First-principles data

formula & symmetry & theory & result \\
\hline
PbGeO$_2$ & P4mm & PBE0@PBE & computed lowest direct band-gap energy E$_{dir}$ 3.292 eV \\
LiAgF2 & R-3m & SevenNet-0 (machine-learned potential) & second-order elastic constant C$_{44}$ 0.39 GPa; Poisson's ratio (Hill) 0.396 \\